Simulation summary

orthorhombic Hg₃ZnSeSTe₂ in No. 38 was studied in PBE0, where its mixing energy relative to Hg₃ZnSe₂Te₂ and Hg₃ZnS₂Te₂ in the Amm2 structure equals -3.121 meV per atom.